{"formula": "Hf in place of one Si atom 2.6 Å below the Si-terminated MnP-type RhSi(011) surface", "case": "axes b < a < c", "xc": "rev-vdW-DF2", "remark": "this method missed its lab check on pure metals; reference state: a whole plane shifted sideways, so it may depend on the slab's size", "E_seg (vs. equivalent site 4.2 Å deep, negative when this site is preferred) [eV]": -0.88}